DFT results

We ran ωB97M-V//ωB97X-D3(BJ) on the loss of NH2 from GeCl(NH2)3 to give GeCl(NH2)2 in the gas phase (remark: not checked against measurements) and found that its bond dissociation energy (BDE) at 0 K is 3.69 eV.
We ran ωB97M-V//ωB97X-D3(BJ) on the loss of PH3 from Fe(CO)3(PH3) to give Fe(CO)3 in the gas phase (remark: not checked against measurements; a ground state's spin is unsure) and found that its bond dissociation energy (BDE) at 0 K is 1.16 eV.
We ran B2GP-PLYP-D3(BJ)//ωB97X-D3(BJ) on the gas-phase dissociation Si(nPr)F2 → Si(nPr)F + F (remark: not checked against measurements) and found that its bond dissociation energy (BDE) at 0 K is 5.21 eV.
When the gas-phase dissociation ZnEtCl → ZnEt + Cl is calculated with r2SCAN-D4//ωB97X-D3(BJ) (remark: not checked against measurements), the bond dissociation energy (BDE) at 0 K is 4.61 eV.